First-principles data

Crystal & Symmetry & Case & Functional & Result \\
\hline
rhombohedral Zn$_7$S$_4$Se$_3$ & R3, rhombohedral & - & DFT-PBEsol & calculated widest gap near the Fermi level 1.688 eV; calculated gap between filled and empty levels 1.688 eV \\
tetragonal ZnBeSi$_2$As$_4$ & I$\bar{4}$, tetragonal & In replacing Zn (In$_{\mathrm{Zn}}$), 1 of 4 replaced & PET-MAD-S 1.6 (machine-learned potential) & substitution energy 0.62 eV \\
NiAuSn2 & Pmmn & (100) surface, 7.7 Å film & DFT (r2SCAN) & density of states within about 0.2 eV of the Fermi level 0.518 states/eV per atom \\
monoclinic In$_7$N$_3$P$_3$As & Cm, monoclinic & C replacing P (C$_{\mathrm{P}}$) (site 1 of 3), 1 of 6 replaced & DFT (r2SCAN) & substitution energy 3.01 eV \\